Crystal; Method; Remark; Thermochemical threshold at 0 K [eV]
the gas-phase dissociative electron attachment e⁻ + IrO2H2 → IrO2H + H⁻; CCSD(T)//ωB97X-D3(BJ); "not checked against measurements; some of this molecule's thresholds have a large triples correction"; 0.95